Computed values

hybrid DFT (HSE06) gives Sr₄CdHgAs₄ in Cm (+0.5% biaxial strain in the (001) plane) a calculated smallest direct gap of 0.856 eV, an energy relative to the unstrained cell of 0.393 meV/atom and a mean in-plane stress, positive in tension of 0.430 GPa.

r2SCAN+D3(BJ)-ATM+SOC gives BiSb3S4Te2 in Cm a calculated smallest direct gap of 0.353 eV.